Calculations on Se$_{2}$S [P1, no. 1] (-3.6% (001) biaxial strain) with N12-SX yield a calculated lowest direct band-gap energy E$_{dir}$ of 2.405 eV and a directional harmonic mean hole mass ⟨1/m$_{h}$*⟩⁻¹ of 1.346 m₀.